First-principles data

Within r²SCAN+rVV10, 3-hexyne adsorbed on Ru(0001), with a quarter layer of O in hcp hollows (2×2) (coverage 0.99 per nm², intact) is found to have a shortest C(adsorbate)-Ru(surface) bond length of 2.06 Å, a shortest H(adsorbate)-Ru(surface) bond length of 2.04 Å, a largest change in C-C bond length on adsorption of 0.178 Å and a largest adsorption-induced change in C-H bond length of 0.032 Å.